Computed values

SnSi2CGe2 (P3m1) by PET-MAD-S 1.6+D3(BJ) (machine-learned potential) → lowest optical phonon at the zone centre (negative if imaginary) 70.36 cm⁻¹
Si3C2Ge (P3m1) by GFN1-xTB (tight binding) (remark: doubtful: it relaxed to a cell whose proportions differ from the given one's by over 8%) → lowest optical phonon at the zone centre (negative if imaginary) 102.1 cm⁻¹
PtS2 (P-3m1) by PBE+D3(BJ) → lowest optical phonon at the zone centre (negative if imaginary) 293.9 cm⁻¹
Al3Sb (I4/mmm) by GGA-PBEsol (remark: doubtful: differences from other cells or methods may come from unequal k-meshes, smearings or other settings) → lowest optical phonon at the zone centre (negative if imaginary) -25.75 cm⁻¹